DFT results

## a-Y2Si2O7, reaction Y-O + NH3 → Y-NH2 + H-O of one molecule with one Y-O bond, at one 2.3 Å bond picked as typical, with the attacked Y bonded to 7 O, and the leaving O to 1 Si and 3 Y at angles of 98°, 105° and 129° to the bond, with the molecule beside it, before it reacts
r²SCAN+rVV10 results
remark: a learned potential made the glass
Bader charge of the attacked Y: 2.29 e
Bader charge of the leaving O: -1.56 e
Bader charge of the molecule's N: -1.30 e
Bader charge of the transferred H: 0.42 e